Computed values

1. Rb2NaFeBr6 (Fm-3m, No. 225): HSE (remark: not the ground state) E_form -1.47 eV/atom
2. ordered InSe1.25S0.75 (Cm, No. 8), Cm order with 44% unlike pairs: r²SCAN (remark: doubtful: it includes the strain energy of another functional's geometry) E_form -0.52 eV/atom
3. Pb4GaTaO8 (Cmmm): LDA (remark: doubtful: it includes the strain energy of another functional's geometry) E_form -1.87 eV/atom
4. YPtP (P-6m2): PET-OMat-S (machine-learned potential) E_form -1.37 eV/atom
5. TaSn3S8 (P-3m1, No. 164): MS2 (remark: doubtful: it includes the strain energy of another functional's geometry) E_form -0.60 eV/atom
6. In2ZrSe3 (P21/m, No. 11): GGA-PBEsol (remark: doubtful: it includes the strain energy of another functional's geometry) E_form -0.80 eV/atom
7. KGaS2 (I-42d, No. 122): r²SCAN E_form -1.19 eV/atom
8. ReSSe (P63mc, No. 186): r2SCAN+rVV10 (remark: doubtful: it includes the strain energy of another functional's geometry) E_form -0.25 eV/atom